| crystal | space group | functional | remark | formation energy [eV/atom] | lab value |
|---|---|---|---|---|---|
| cubic Cu1 Li1 Mn4 S8 | F4̄3m, no. 216 | DFT-PBEsol | - | -0.71 | - |
| tetragonal Al1 La2 O6 Sc1 | P4/mmm, no. 123 | LAK | doubtful: it includes the strain energy of another functional's geometry | -3.66 | - |
| tetragonal Ni1 Pd1 Ru1 Si6 | I4mm, no. 107 | DFT-PBEsol | doubtful: it includes the strain energy of another functional's geometry | -0.38 | - |
| monoclinic Si4 Ta3 Zr1 | Pm, no. 6 | DFT-PBE | - | -0.53 | - |
| L12 Pt₃Cd | - | DFT-PBEsol | - | -0.18 | - |
| monoclinic Mg1 O3 Si1 | C2/m, no. 12 | revPBE+D3(BJ) | - | -2.73 | Mg1 O3 Si1 (enstatite (orthorhombic), Pbca): formation enthalpy -1545.6 kJ/mol (298.15 K) |
| orthorhombic F4 Mo1 N2 Ti1 | Amm2, no. 38 | PET-MAD-S 1.6+D3(BJ) (machine-learned potential) | - | -2.14 | - |
| orthorhombic Al1 As1 Ga5 Sb5 | Pmm2, no. 25 | PET-OMat-S (machine-learned potential) | - | -0.17 | - |
| hexagonal Mo1 Na2 Se4 | P6̄2m, no. 189 | AM05 | doubtful: it includes the strain energy of another functional's geometry | -0.51 | - |
| orthorhombic Ge2 Ta1 | Fddd, no. 70 | PW91 | doubtful: it includes the strain energy of another functional's geometry | -0.14 | - |
| CeNiAs | P63/mmc | DFT-PBE | doubtful: it includes the strain energy of another functional's geometry | -1.01 | - |
| orthorhombic B4 Cd1 Fe4 Pb1 | Cmmm, no. 65 | DFT-PBEsol | doubtful: it includes the strain energy of another functional's geometry | -0.04 | - |